Simulation summary

trigonal Ti₃CN₂ [P3̄m1] / DFT-r2SCAN / magnetic moment: 0.00 μB per atom
monoclinic Li₄MnFe₃O₈ [C2/m] / r²SCAN+U / shear modulus: 76 GPa / Young's modulus: 190 GPa
Al2V4O9 [P-3c1] / DFT-r2SCAN (remark: the magnetic order is undecided) / magnetic moment: 0.00 μB per atom
rhombohedral ordered InTe₀.₅Se₀.₅ [R3m] / DFT-r2SCAN / density: 5.31 g/cm³ / energy above competing phases: 20 meV/atom / cohesive energy: 2.96 eV/atom
Cs2LiLa(BO3)2 [Pbcm] / DFT-HSE06 / calculated band gap: 6.09 eV
LiGe3SbTe5 [R3m], temperature: 300, mass of: Li, mass: 72.6 / Boltzmann equation in r²SCAN, with Li's mass set to 72.6 / mean lattice thermal conductivity at 300 K by the Boltzmann equation in r2SCAN, with one element's mass changed: 0.65 W/(m K) / lattice thermal conductivity in its best direction at 300 K by the Boltzmann equation in r2SCAN, with one element's mass changed: 0.81 W/(m K) / lattice thermal conductivity in its worst direction at 300 K by the Boltzmann equation in r2SCAN, with one element's mass changed: 0.31 W/(m K) / ratio of the best direction's lattice thermal conductivity to the worst's at 300 K by the Boltzmann equation in r2SCAN, with one element's mass changed: 2.65 / mean lattice thermal conductivity with one isotope of each element at 300 K by the Boltzmann equation in r2SCAN, with one element's mass changed: 0.65 W/(m K) / mean width of the phonons, as a share of their frequency, at 300 K by the Boltzmann equation in r2SCAN, with one element's mass changed: 6.17 %
Sr3BiN [Pm-3m] / DFT-HSE06 / magnetic moment: 0.00 μB per atom
hexagonal Ti₅BSb₃ [P6₃/mcm] / DFT-r2SCAN / magnetic moment: 0.00 μB per atom
SrCa(O2)2 [C2] / DFT-HSE06 / calculated band gap: 5.12 eV
beta-germanium diselenide / a photodiode's simulation (drift-diffusion, with HSE06's gap and AMSET on r²SCAN's bands) / photodiode bandwidth: 2.63 GHz / bandwidth-efficiency product: 2.63 GHz / saturation current density: 165.3 A/cm² / quantum efficiency at 213 nm: 100 %
Mg3TeSe2 [Cmc21] / r²SCAN+rVV10 / bulk modulus: 46 GPa
orthorhombic magnesium germanium nitride / DD-RSH-CAM with spin-orbit coupling / calculated excess of the least direct gap over the band gap by DD-RSH-CAM: 0.00 eV
Cd4ZnS5 [R3m] / HSE06+D3 / magnetic moment: 0.00 μB per atom
Ba3GeO5 [I4/mcm] / DFT-HSE06 / calculated least direct gap: 4.55 eV / calculated band gap with spin-orbit coupling: 4.53 eV
B8 aluminum phosphide / DFT-HSE06 / volume: 15.9 Å³ per atom
CuAl2-type Ta2Ni [I4/mcm] / derived from Eliashberg theory (on r²SCAN's linear response, with PBEsol's spin-orbit correction) / depairing current density without defects: 14.7 MA/cm²